Calculated properties

DFT-r2SCAN run on O₆Sc₃Y (#11), temperature: 300, carriers: electrons, doping: 19 finished: AMSET electron mobility along the second-best axis at 300 K = 42 cm² V⁻¹ s⁻¹, ratio of POP to total scattering rate for electrons in the pristine crystal at T = 300 K = 96 %, Fröhlich scattering rate for electrons in the pristine material at 300 K = 34.9 per ps, AMSET carrier mobility at an n-type doping level of 10¹⁹ cm⁻³ and T = 300 K = 43 cm² V⁻¹ s⁻¹, σ (AMSET, n_e = 10¹⁹ cm⁻³, T = 300 K) = 69 S/cm, maximum n-type power factor along the best axis at 300 K (AMSET) = 9.0 μW/(cm K²)
DFT-r2SCAN run on zirconium disulphide (#164), temperature: 300, carriers: electrons, doping: 19 finished: AMSET electron mobility along the second-best axis at 300 K = 46 cm² V⁻¹ s⁻¹, ratio of POP to total scattering rate for electrons in the pristine crystal at T = 300 K = 93 %, Fröhlich scattering rate for electrons in the pristine material at 300 K = 68.3 per ps, AMSET carrier mobility at an n-type doping level of 10¹⁹ cm⁻³ and T = 300 K = 42 cm² V⁻¹ s⁻¹, σ (AMSET, n_e = 10¹⁹ cm⁻³, T = 300 K) = 68 S/cm, maximum n-type power factor along the best axis at 300 K (AMSET) = 39.3 μW/(cm K²)
DFT-r2SCAN run on O₄SnZr (#65), temperature: 300, carriers: electrons, doping: 19 finished: AMSET electron mobility along the second-best axis at 300 K = 153 cm² V⁻¹ s⁻¹, ratio of POP to total scattering rate for electrons in the pristine crystal at T = 300 K = 97 %, Fröhlich scattering rate for electrons in the pristine material at 300 K = 28.2 per ps, AMSET carrier mobility at an n-type doping level of 10¹⁹ cm⁻³ and T = 300 K = 124 cm² V⁻¹ s⁻¹, σ (AMSET, n_e = 10¹⁹ cm⁻³, T = 300 K) = 199 S/cm, maximum n-type power factor along the best axis at 300 K (AMSET) = 4.6 μW/(cm K²)
DFT-r2SCAN run on CdZn2Se3 (Cc), temperature: 300, carriers: electrons, doping: 19 finished: AMSET electron mobility along the second-best axis at 300 K = 457 cm² V⁻¹ s⁻¹, ratio of POP to total scattering rate for electrons in the pristine crystal at T = 300 K = 98 %, Fröhlich scattering rate for electrons in the pristine material at 300 K = 30.0 per ps, AMSET carrier mobility at an n-type doping level of 10¹⁹ cm⁻³ and T = 300 K = 433 cm² V⁻¹ s⁻¹, σ (AMSET, n_e = 10¹⁹ cm⁻³, T = 300 K) = 694 S/cm, maximum n-type power factor along the best axis at 300 K (AMSET) = 5.7 μW/(cm K²)
DFT-r2SCAN run on CdCu₂GeS₃Se (#8), temperature: 300, carriers: electrons, doping: 19 finished: AMSET electron mobility along the second-best axis at 300 K = 710 cm² V⁻¹ s⁻¹, ratio of POP to total scattering rate for electrons in the pristine crystal at T = 300 K = 95 %, Fröhlich scattering rate for electrons in the pristine material at 300 K = 16.4 per ps, AMSET carrier mobility at an n-type doping level of 10¹⁹ cm⁻³ and T = 300 K = 478 cm² V⁻¹ s⁻¹, σ (AMSET, n_e = 10¹⁹ cm⁻³, T = 300 K) = 766 S/cm, maximum n-type power factor along the best axis at 300 K (AMSET) = 8.1 μW/(cm K²)
DFT-r2SCAN run on InS₃Si (#162), temperature: 300, carriers: electrons, doping: 19 finished: AMSET electron mobility along the second-best axis at 300 K = 158 cm² V⁻¹ s⁻¹, ratio of POP to total scattering rate for electrons in the pristine crystal at T = 300 K = 99 %, Fröhlich scattering rate for electrons in the pristine material at 300 K = 46.6 per ps, AMSET carrier mobility at an n-type doping level of 10¹⁹ cm⁻³ and T = 300 K = 182 cm² V⁻¹ s⁻¹, σ (AMSET, n_e = 10¹⁹ cm⁻³, T = 300 K) = 291 S/cm, maximum n-type power factor along the best axis at 300 K (AMSET) = 5.4 μW/(cm K²)